Simulation summary

harmonic transition-state theory on rev-vdW-DF2 gives the reaction Ru(C2H5)F4* + H* → RuF4* + C2H6* on Al/Ru-terminated RuAl(110) (remark: this method missed its lab check on barriers; only an estimate, as no saddle converged) a log10 of the forward rate coefficient in s⁻¹ per surface site at 200 °C, for unit coverages of the reactants of -6.9, a log10 of the forward rate coefficient in s⁻¹ per surface site at 300 °C, for unit coverages of the reactants of -3.2, a log10 of the forward rate coefficient in s⁻¹ per surface site at 400 °C, for unit coverages of the reactants of -0.6 and a log10 of the site-normalized backward rate constant in s⁻¹ at unit coverages, 300 °C of -5.2.
harmonic transition-state theory on optB88-vdW//rev-vdW-DF2 gives the reaction Ru(CO)4* + O* → Ru(CO)3* + CO2* on Ru(0001) precovered with 10.1 O per nm² (1.59 nm² cell) (remark: the same calculation in rev-vdW-DF2 missed its lab check on clean surfaces' barriers; a ligand is bound by another atom than usual; the barrier may be too high, as the path starts above the reactants' lowest state; the barrier may be too low, as DFT didn't follow the whole path; DFT didn't follow the whole path; may be too fast, as any rise to the separated fragments isn't counted) a log10 of the forward rate coefficient in s⁻¹ per surface site at 200 °C, for unit coverages of the reactants of -8.1, a log10 of the forward rate coefficient in s⁻¹ per surface site at 300 °C, for unit coverages of the reactants of -4.2 and a log10 of the forward rate coefficient in s⁻¹ per surface site at 400 °C, for unit coverages of the reactants of -1.5.
harmonic transition-state theory on optB88-vdW//rev-vdW-DF2 gives the AlI–H bond-breaking step AlHI* → AlI* + H* on Al-terminated D023-ZrAl3(110) (remark: the same calculation in rev-vdW-DF2 missed its lab check on barriers) a log10 of the forward rate coefficient in s⁻¹ at 200 °C of 10.6, a log10 of the forward rate coefficient in s⁻¹ at 300 °C of 11.2, a log10 of the forward rate coefficient in s⁻¹ at 400 °C of 11.5 and a log10 of the site-normalized backward rate constant in s⁻¹ at unit coverages, 300 °C of 11.9.
harmonic transition-state theory on rev-vdW-DF2 predicts that the reaction CH3CH(CH3)OH* → CH3CH(CH3)O* + H* on Ir(111) precovered with 7.8 CO per nm² (1.03 nm² cell) (remark: this method missed its lab check on clean surfaces' barriers; the layer rearranges into a higher form than its reference, and a lower one may exist; may be too fast, as any rise to the separated fragments isn't counted) has a log10 of the forward rate coefficient in s⁻¹ at 200 °C of 6.1, a log10 of the forward rate coefficient in s⁻¹ at 300 °C of 7.2 and a log10 of the forward rate coefficient in s⁻¹ at 400 °C of 8.0.
harmonic transition-state theory on RPBE//rev-vdW-DF2 gives H2O* → OH* + H*, Al/Cu-terminated η2-CuAl(001), axes b < c < a a log10 of the forward rate coefficient in s⁻¹ at 200 °C of 8.8, a log10 of the forward rate coefficient in s⁻¹ at 300 °C of 9.5, a log10 of the forward rate coefficient in s⁻¹ at 400 °C of 9.9, a log10 of the site-normalized backward rate constant in s⁻¹ at unit coverages, 300 °C of 2.1 and a log10 of the probability of reaction per surface impingement from the gas at 300 °C of -2.9.
harmonic transition-state theory on r2SCAN+rVV10//rev-vdW-DF2 predicts that the reaction Cu(P(CH3)3)(Cp)* → Cu(P(CH3)3)* + (Cp)* on Al-terminated θ-CuAl2(001) precovered with 6.0 C2H5 per nm² (1.83 nm² cell) (remark: the same calculation in rev-vdW-DF2 missed its lab check on clean surfaces' barriers; the surface itself rearranges; it may split as it lands; the saddle has no imaginary mode on a rigid slab; the layer rearranges into a higher form than its reference, and a lower one may exist; the search may have missed a lower arrangement of the layer; getting through the layer probably has a higher barrier; may be too fast, as any rise to the separated fragments isn't counted) has a log10 of the forward rate coefficient in s⁻¹ at 200 °C of -7.7, a log10 of the forward rate coefficient in s⁻¹ at 300 °C of -4.7 and a log10 of the forward rate coefficient in s⁻¹ at 400 °C of -2.6.
harmonic transition-state theory on optB88-vdW//rev-vdW-DF2 predicts that the reaction HCOOH* → HCO* + OH* on Mo(110) precovered with 1.8 CH2CHCHCH2 per nm² (1.12 nm² cell) (remark: the same calculation in rev-vdW-DF2 missed its lab check on clean surfaces' barriers; the layer has a lower arrangement that the search missed) has a log10 of the forward rate coefficient in s⁻¹ at 200 °C of 11.9, a log10 of the forward rate coefficient in s⁻¹ at 300 °C of 12.2, a log10 of the forward rate coefficient in s⁻¹ at 400 °C of 12.4 and a log10 of the site-normalized backward rate constant in s⁻¹ at unit coverages, 300 °C of -1.6.
harmonic transition-state theory on r2SCAN+rVV10//rev-vdW-DF2 gives the reaction Rh(C2H4)2(acac)* → Rh(C2H4)2* + acac* on Rh(111) precovered with 11.4 Al per nm² (1.57 nm² cell, acac: acetylacetonate) (remark: the same calculation in rev-vdW-DF2 missed its lab check on clean surfaces' barriers; the surface itself rearranges; it may split as it lands; the layer has a lower arrangement that the search missed; the search may have missed a lower arrangement of the layer; the slab's lower magnetic state isn't used; may be too fast, as any rise to the separated fragments isn't counted) a log10 of the forward rate coefficient in s⁻¹ at 200 °C of 6.7, a log10 of the forward rate coefficient in s⁻¹ at 300 °C of 8.0 and a log10 of the forward rate coefficient in s⁻¹ at 400 °C of 8.9.
harmonic transition-state theory on rev-vdW-DF2 predicts that the reaction Ni(EtCp)2* → Ni(cyclo[C(CHCH3)CHCHCHCH])(EtCp)* + H* on Al-terminated NiAl(100) (remark: this method missed its lab check on barriers) has a log10 of the forward rate coefficient in s⁻¹ at 200 °C of 5.9, a log10 of the forward rate coefficient in s⁻¹ at 300 °C of 7.3, a log10 of the forward rate coefficient in s⁻¹ at 400 °C of 8.2 and a log10 of the probability of reaction per surface impingement from the gas at 300 °C of 0.0.
harmonic transition-state theory on RPBE//rev-vdW-DF2 gives the reaction MoH2Cp2* → MoH2(Cp)* + (Cp)* on Si-terminated tetragonal MoSi2(112) precovered with 3.0 (Cp) per nm² (1.65 nm² cell) (remark: the saddle has no imaginary mode on a rigid slab; the search may have missed a lower arrangement of the layer; a lower path may have been missed; DFT didn't follow the whole path; may be too fast, as any rise to the separated fragments isn't counted; the reactant is unbound in this method, so this means little) a log10 of the forward rate coefficient in s⁻¹ at 200 °C of -3.9, a log10 of the forward rate coefficient in s⁻¹ at 300 °C of -0.8 and a log10 of the forward rate coefficient in s⁻¹ at 400 °C of 1.5.